Simulation summary

r2SCAN meta-GGA gives the V_Nb^× defect in Ba3ZnNb2O9 (barium zinc niobium oxide) in #164 (Nb-rich chemical potentials) a defect formation energy without geometry optimisation of 18.52 eV and a change in total magnetization of 1 μ_B. r2SCAN meta-GGA predicts that the V_O^× defect in Gd3Y5O12 (gadolinium yttrium oxide) in #1 (Wyckoff position 1a at (0.01, 0.75, 0.96), O-rich limit) has a defect formation energy without geometry optimisation of 7.01 eV and a change in total magnetization of 0.0 μ_B. r2SCAN meta-GGA predicts that the V_Ga^× defect in intermetallic ZrNiGa in #189 (Ga-rich chemical potentials) has a defect formation energy without geometry optimisation of 3.25 eV and a change in total magnetization of 0.0 μ_B. r2SCAN meta-GGA gives the V_Gd^× defect in Gd6IrO12 (gadolinium iridium oxide) in #148 (Gd-rich chemical potentials) a defect formation energy without geometry optimisation of 14.48 eV and a change in total magnetization of 6 μ_B. r2SCAN meta-GGA gives the V_Al^× defect in hibonite (CaAl12O19) (Wyckoff site 12k, x = 0.17, y = 0.34, z = 0.11, aluminum-rich growth) a defect formation energy without geometry optimisation of 13.41 eV. r2SCAN meta-GGA predicts that the V_Ti^× defect in BaTi5O11 (barium titanium oxide) in #14 (Wyckoff position 4e at (0.24, 0.18, 0.69), Ti-rich limit) has a defect formation energy without geometry optimisation of 16.71 eV and a change in total magnetization of 2 μ_B. r2SCAN meta-GGA predicts that a neutral O vacancy in wolframite-type MgMoO4 in P2/c (site 4g at 0.28 0.39 0.06, O-rich) has a defect formation energy without geometry optimisation of 5.09 eV and a change in total magnetization of 0.0 μ_B. r2SCAN+rVV10 gives a neutral Br vacancy in GdOBr in P4/nmm (Br-rich) a defect formation energy without geometry optimisation of 4.25 eV and a change in total magnetization of 1 μ_B. r2SCAN meta-GGA gives the V_O^× defect in corundum-type Mg4Nb2O9 (6f site (0.29, 0, 0.25), under O-rich conditions) a defect formation energy without geometry optimisation of 6.25 eV and a change in total magnetization of 0.0 μ_B. r2SCAN+rVV10 gives the V_Ge^× defect in ordered GeTe0.875Se0.125 in #160 (Wyckoff position 9b (0.16, 0.84, 0.83), in the Ge-rich limit) a defect formation energy without geometry optimisation of 0.41 eV and a change in total magnetization of 0.0 μ_B. r2SCAN meta-GGA predicts that the V_In^× defect in intermetallic SrAuIn in #62 (In-rich chemical potentials) has a defect formation energy without geometry optimisation of 1.69 eV. r2SCAN meta-GGA gives a neutral Zr vacancy in HfZr4N4 in I4/m (Zr-rich) a defect formation energy without geometry optimisation of 4.14 eV and a change in total magnetization of 0.0 μ_B.